## bare Si(100)-p(2×2) surface with asymmetric dimers, one impact of a neutral 25 eV C atom, incident along the normal, on a line that passes 1.79 Å from Si at the top and 0.84 Å from Si 1.4 Å below the top, slab at 0 K, depths below the host's highest atom, negative above it
r²SCAN molecular dynamics results
remark: one trajectory, not a mean
E<sub>kin</sub> of the projectile at 0.4 fs: 25.31 eV
E<sub>kin</sub> of the projectile at 3.6 fs: 25.72 eV
E<sub>kin</sub> of the projectile at 6.6 fs: 26.46 eV
E<sub>kin</sub> of the projectile at 9.7 fs: 27.53 eV
E<sub>kin</sub> of the projectile at 12.6 fs: 28.59 eV
E<sub>kin</sub> of the projectile at 15.6 fs: 27.26 eV